DFT results

With r²SCAN, we obtain for Na3IO4 in Pmn2_1, orthorhombic an energy above the ground-state hull of 54 meV/atom, an E_coh per atom of 3.28 eV/atom, a density of 3.99 g cm⁻³ and a ΔHf (incl. SOC) of -1.295 eV/atom.
With r2SCAN+U, we obtain for Sr2ZrVO6 in P2_1/c, monoclinic an elastic modulus c46 of -6.7 GPa.
With r²SCAN, we obtain for V2Ga3 in P4/m, tetragonal an elastic modulus c11 of 224 GPa, an elastic modulus c12 of 72.8 GPa, an elastic modulus c13 of 72.1 GPa, an elastic modulus c33 of 227 GPa, an elastic modulus c44 of 94.1 GPa and an elastic modulus c66 of 71.6 GPa.
With r²SCAN, we obtain for Zr3Rh2PtZn3 in P-62m, hexagonal (remark: metallic, and in good metals electrons carry most of the heat) a κe at room temperature (Wiedemann–Franz, PBEsol) of 9.7 W m-1 K-1, a ratio of bulk modulus to shear modulus of 3.67, a longitudinal sound velocity of 4.73 km/s, a transverse sound velocity of 2.11 km/s, a Debye sound velocity vD of 2.38 km/s, a θD of 276 K and a κL,min of 0.75 W m-1 K-1.